DFT results

C25H34O3 (P1) / r2SCAN+rVV10 / hole mass (along a): 1.9 m_e / hole mass (at 5° from the normal to the ac plane): 17 m_e
Rb3Sc3TiS8 (R-3m, no. 166) / r2SCAN+rVV10 / hole mass (in the ab plane): 0.46 m_e / hole mass (along c): 14 m_e
K2Ti8O17 (C2/m, no. 12) / DFT (r2SCAN) / hole mass (along b): 3.9 m_e / hole mass (along c): 6.1 m_e
Cs2PtSb2 (Cmcm, no. 63) / r2SCAN+rVV10 / hole mass (along c): 1.0 m_e / hole mass (along a): 1.1 m_e / hole mass (along b): 6.9 m_e
ordered Cs0.5Na0.5Br (P4/nmm, no. 129) / r2SCAN+rVV10 / hole mass (in the ab plane): 0.96 m_e
C12HNF10 (C2, no. 5) / r2SCAN+rVV10 / hole mass (along c): 9.7 m_e / hole mass (along b): 15 m_e / hole mass (normal to the bc plane): 26 m_e
C16H20Cu2MgN2O22 (P-1, no. 2) / r2SCAN+rVV10 / hole mass (along a): 6.2 m_e
Li4CaB10O16(OH)4 (Pnc2, no. 30) / DFT (r2SCAN) / hole mass (along b): 4.6 m_e / hole mass (along a): 5.4 m_e / hole mass (along c): 9.3 m_e
InAs (P4_2/mnm, no. 136) / r2SCAN+rVV10 / hole mass (in the ab plane): 0.51 m_e / hole mass (along c): 0.88 m_e [lab value: InAs (F-43m): hole mass = 0.41 m_e (298 K), hole mass = 0.41 m_e (mean value)]
Ag2FeNpO6 (C2/m, no. 12) / r2SCAN+U / hole mass (at 16° from the normal to the bc plane): 2.7 m_e / hole mass (at 16° from c): 3.4 m_e / hole mass (along b): 3.7 m_e
ZnMn2F6 (P4_2/mnm, no. 136) / r2SCAN+U / hole mass (in the ab plane): 2.8 m_e
Sr2GaMoO6 (P21/c) / r2SCAN+U / hole mass (at 2° from the normal to the ab plane): 2.9 m_e / hole mass (along b): 5.2 m_e / hole mass (at 2° from a): 6.1 m_e